DFT results

Calculations on Zn3SeTe2(100) surface [Imm2, orthorhombic] (4.2 Å film) with HSE06@PBE yield a computed smallest direct gap of 3.314 eV.
Calculations on NbMn intermetallic [Cmmm, orthorhombic] with PET-OMat-S (machine-learned potential) yield a mean atomic volume of 14.7 Å³/atom.
Calculations on the (10-10) surface plane of SrCa2F6 (strontium calcium fluoride) [P-3m1, trigonal] (6.8 Å film) with HSE06@PBE yield a computed smallest direct gap of 8.122 eV.
Calculations on P substituting for Se (P_Se) in HfSn2S5Se [P3m1, trigonal] (1 in 4) with r2SCAN+D3(BJ) yield a substitution energy E_sub of 1.98 eV.